r²SCAN run on rutile MgF2 in P42/mnm, P = 2.5 GPa finished: cell length a = 4.569 Å, unit-cell parameter c = 3.017 Å, density = 3.285 g cm⁻³, average nearest-neighbor distance = 1.955 Å, minimum first-shell distance around Mg = 1.955 Å, largest Mg–ligand distance in the first coordination shell = 1.976 Å; vs experiment: MgF2 (tetragonal, P42/mnm) at ambient pressure: a = 4.623, c = 3.052 Å (298 K), density = 3.177 g/cm³ (single crystal, 298 K)
r²SCAN run on tetragonal ordered In0.2Ga0.8As in I-4m2 finished: directionally averaged hole effective mass (harmonic mean) = 0.096 m_0